First-principles data

r2SCAN on r2SCAN+rVV10 geometries predicts that the adsorbed product of the step O-GaEt2* → O-GaHEt* + CH2=CH2 (earlier: GaEt3 binds at O-H and loses Et as C2H6) on α-cristobalite SiO2(101) with 4.9 Q³ silanols/nm² (θ = 0.61 nm⁻²) (remark: the product may have lower forms) has an adsorption-induced vacuum level shift ΔE_vac (relative to the surface without adsorbate) of -0.14 eV. r2SCAN predicts that an O atom (bonded to 3 In; to 3 In and 1 Ga without the defect; 2.66 Å from the defect) at an O vacancy (charge +2; the missing O was bonded to 3 In and 1 Ga; nearest metals In at 2.4 Å, Ga at 2.5 Å, In at 2.5 Å, In at 2.6 Å and Ga at 3.3 Å) in amorphous In-Ga oxide (In:Ga = 2:1) (remark: not checked against measurements; a learned potential made the glass; includes a lasting rearrangement of the glass; without the cell's charged background, about 0.2 eV higher per unit of positive charge; with the core hole its sign may differ) has an initial-state oxygen 1s core-electron binding energy minus its mean value in the film without defects of -0.09 eV and an initial-state O 1s core-level binding energy shift relative to the same atom in the defect-free structure of -0.41 eV. HSE06 gives Cd on Ga's site next to Si on Ga's site in wurtzite GaN in P63mc (charge +1, spin 1/2, about C1 symmetry, nucleus: Ga with 4 N at 1.93 to 1.97 Å, 5.16 Å from the atom with the most spin) a ⁶⁹Ga quadrupole coupling constant of 3.47 MHz, an asymmetry parameter η of 0.54, a ∫(ρ↑ − ρ↓) dV over the atom's Voronoi cell of 0.002 electrons, an integrated s spin density inside the atomic PAW sphere of -0.001 electrons, a p-orbital spin population in the atom's PAW sphere of 0.002 electrons and a Nd↑ − Nd↓ in the atom's PAW sphere of 0.002 electrons. r2SCAN molecular dynamics predicts that the recoil ejection of Cl from the surface of chlorinated α-Al2O3(0001), with 5.1 terminal Cl and 5.1 bridging OH per nm² (topmost Cl, bonded to 1 surface Al atom, initial velocity along the outward normal, 1.37 nm² supercell, T = 0 K) (remark: not checked against measurements) has a minimum recoil energy for ejection of 6.32 eV and a ratio of the threshold recoil energy Tth to the fixed-atom removal energy E_rem of 1.17. r2SCAN on r2SCAN+rVV10 geometries predicts that a surface N atom (bonded to 4 Ta, and to Si of the adsorbate; 0.2 Å above the adsorbate-free surface's top heavy atom) beside intact adsorbed SiH(NMe2)3 on clean, distorted cubic TaN(100) surface (θ = 0.65 nm⁻²) (remark: the thin slab distorts; the surface is metastable, as it has a lower form) has an initial-state Bader charge of N (no core hole) of -1.82 e and a Bader charge of N with the core hole (hole charge included) of -1.52 e. PBEsol predicts that the band of the Ru-F stretch of F bonded to Ru and W (mixed with the skeletal bend at W bonded to five F and three Ru; one mode per cell) at the reacting site before the step WF5* → WF4* + F* (earlier: WF6 dissociates at its bond to F) on bare Ru(0001) surface (A_cell = 1.0 nm²) has a mean bond length ⟨r⟩ of the stretching bonds of 2.230 Å. RPBE gives Ta segregated at the Σ9 (221)[1-10] symmetric tilt grain boundary in fcc Ir (area per solute atom of 0.89 nm²) (remark: the same calculation in r2SCAN missed its lab check) a solute segregation energy to the lowest-energy site from a substitutional site in bulk Ir (negative if bound) of -0.24 eV. optB88-vdW//rev-vdW-DF2 gives the reaction chd* → cyclo[CH2CHCHCHCHCH]* + H* on Mo(110) precovered with 1.7 PhEt per nm² (1.75 nm² cell, PhEt: ethylbenzene, chd: 1,3-cyclohexadiene) (remark: the same calculation in rev-vdW-DF2 missed its lab check on clean surfaces' barriers; the layer rearranges into a higher form than its reference, and a lower one may exist; the search may have missed a lower arrangement of the layer) an ETS − EIS, with the adsorbed reactant as initial state of 0.32 eV. dielectric-dependent range-separated hybrid r2SCAN gives free-standing 2H-WS2 monolayer containing Si_W beside V_S a charge state with the lowest formation energy at midgap EF of 0.00 e, a largest stable q (signed) of 1 e and a lowest stable charge state of -1 e. PBEsol ΔSCF on r2SCAN+rVV10 geometries predicts that a Si atom (in CH3Cl2Si; bonded to C and 2 Cl, and to O of the surface) of reacted SiMeCl3 (split into CH3Cl2Si (on Hf and O) and Cl (on Hf)) on hydroxylated m-HfO2(-111) with terminal and bridging OH coverages of 2.3 and 2.3 nm⁻² (θ = 0.76 nm⁻²) (remark: its lab check passed, but had no case like this; other products may be lower) has a Si 2p3/2 core-level binding energy (CLBE, from the surface's pre-adsorption vacuum level, aligned to one measured peak) of 107.37 eV. ωB97M-V/C-PCM//B3LYP-D4 gives hydrolysis of the In–As bond in the InAs cluster model In(OH)2(H2O)-AsH2 by H2O in aqueous solution (hydrolytic cleavage in neat water with 4 additional explicit waters) (remark: this method missed its lab check; the change with temperature is unreliable; the metal has fewer neighbors than in many solids, so may react far more easily than its film; the metal may hold too few waters; ωB97M-V's barriers on metals are below measured ones) a per-bond log10 TST rate (rate in s⁻¹) in water alone at T = 80 °C of -4.9 and a per-bond log10 TST rate (rate in s⁻¹) in water alone at T = 160 °C of -2.6. r2SCAN+rVV10 predicts that a Ge-centred dangling bond with Si₂Ge back-bonds near the SiO2/Si0.5Ge0.5(001) interface with Si0.5Ge0.5 at its own relaxed lattice constant (1.4 Å into the Si0.5Ge0.5 from interface 1, total charge 0, reaction: Ge• + H2O → Ge-OH + H) (remark: one path at one site in one model; the released atom ends up bonded, not free; not checked against measurements) has an energy of the initial state with respect to the neutral dangling bond plus free H2O of -0.24 eV and an energy of the reaction-path end point relative to the neutral dangling bond and H2O at infinite separation of 0.49 eV. HSE06-D3(BJ)//r2SCAN+rVV10 gives the reaction Si3H8(g) + H* → Si2H5* + SiH4(g) (exchange with a surface group; the molecule's Si atom gives one of its own H atoms to the leaving group, and takes the surface's) at a surface Sn atom next to Ge on H/Ge(001)-(2×1) (lateral cell area of 2.56 nm²) (remark: not checked against measurements) a pre-reaction adsorption energy, negative when bound of -0.69 eV, a reaction energy after desorption of the gaseous product, relative to the separated reactants of -0.67 eV, an E(adsorbed products) − E(separated reactants), before desorption of -0.96 eV and an energy needed to release the adsorbed product into the gas phase of 0.29 eV. rev-vdW-DF2 gives Ga substituting for Sn next to a S vacancy in free-standing monolayer 1T-SnS2 (remark: a lower bound, as the guest's own compounds aren't counted; not checked against measurements) a neutral defect formation energy under Sn-rich conditions, with μ_Ga referenced to solid Ga of 0.61 eV and a neutral defect formation energy under S-rich conditions, with μ_Ga referenced to solid Ga of 0.05 eV. r2SCAN+rVV10 predicts that wurtzite ZnO with 4.17% Na and 4.17% Y on the cation sublattice (zero stress, single Zn44Na2Y2O48 SQS, homogeneous polarization switching via the nonpolar h-BN-like phase) has an average volume per cation in the transition-state structure of 23.01 Å3, a transition-state c/a ratio of 1.298 and a theoretical electronic band gap (at the transition state) of 1.4 eV. r2SCAN+rVV10 predicts that the etch step (*Si)GeH2(OH) + HF(g) + H2O(g) → *SiH + GeH2F(OH)(g) + H2O(g) (HF breaking the last Ge-Si back bond, with H2O as the proton's relay) on H-Si(111) surface with each top Si atom singly terminated (1.15 nm² slab model) (remark: the reference surface relaxed to a lower form; the saddle covers only part of the step) has a Ge-F distance at the transition state (a bond that the reaction forms) of 1.83 Å, a O-H distance at the transition state (a bond that the reaction forms) of 1.05 Å, a Si-H distance at the transition state (a bond that the reaction forms) of 2.80 Å, a scissile F–H bond length in the transition structure of 1.38 Å, a scissile O–H bond length in the transition structure of 0.99 Å and a scissile Ge–Si bond length in the transition structure of 3.37 Å.